crystal & system & method & remark & core-level Ru 3d5/2 binding energy (from the Fermi level, calibrated to one measured line) [eV] & core-level Ru 3d5/2 binding-energy shift (relative to the substrate's own line) [eV] \\
\hline
Ru(0001) surface with a monolayer of hydrogen adsorbed at fcc hollow sites & surface Ru atom (bonded to 2 H and 9 Ru, and to C of the adsorbate; 0.1 Å above the adsorbate-free surface's top heavy atom) beside reacted C2H2 (turned into C2H3 (with H from the slab, on Ru)), at a coverage of 0.99/nm² & PBEsol ΔSCF on r²SCAN+rVV10 geometries & other products may be lower & 279.98 & -0.01 \\